compound	space group	case	method	result
Ge2SeTe	Pmc21	-	rev-vdW-DF2	volume 26 Å³ per atom
CoGePt(11-20)	P3m1	8.1 Å thin film	BEEF-vdW	calculated band gap 0.0 eV
MgPb4Se5	C2/m	point defect Mg(Pb)^× (site 1 of 2), 30-atom host supercell	DFT-r2SCAN	calculated widest gap near the Fermi level 1.078 eV; calculated gap between filled and empty levels 1.078 eV
Co9HfZr2	R-3m	-	DFT-PBEsol	energy of formation -0.3 eV per atom
CoNiPt2	P4/mmm	-	PBEsol+DMFT	largest lasting moment of a d shell in the paramagnet 1.362 μB; largest instantaneous moment of a d shell 1.822 μB; mass enhancement of the quasiparticles 2.546
BrILi2	Cm	-	DFT-PBEsol	volume 28 Å³ per atom
Na4Se4Sn(001)	P-421c	3.6 Å thin film	TM	ionization potential 5.6 eV
MgPt2Si2(010)	C2/m	3.4 Å thin film	WC	density of states within about 0.2 eV of the Fermi level 0.585 states/eV per atom